Calculated properties

C on Si's site near the interface of SiO2 on 4H-SiC(11-20), 0.6 Å into the amorphous SiO2 from interface 2, at a site bonded to 1 C + 3 O by hybrid DFT (HSE06) (remark: one site in one model; involves a charge that breaks a bond of the interface's own; its depth differs with its charge; this method missed its lab check) -> Fermi level above the 4H-SiC VBM at which charge states -1 and -2 have equal formation energy 2.81 eV, energy of the 4H-SiC CBM above the -1/-2 transition level 0.33 eV, thermodynamic transition level ε(-1/-2) relative to the valence band maximum of amorphous SiO2 4.93 eV, E_c − E(-1/-2), amorphous SiO2 2.54 eV